First-principles data

AgCu2AuSn2 (#107), (100) slab, 8.2 Å thin film by PET-OMAD-S (machine-learned potential) -> surface energy 0.93 J/m²
Al2CS (P3m1), (11-20) surface, 5.2 Å film by PBE -> surface energy 1.22 J/m²
CuInF4 (#12), (100) slab, 6.9 Å thin film by PBEsol -> surface energy 0.68 J/m²
MoPAs (#36), (010) slab, 17.3 Å thin film by PBEsol (remark: doubtful: it includes the strain energy of another functional's geometry) -> surface energy 1.25 J/m²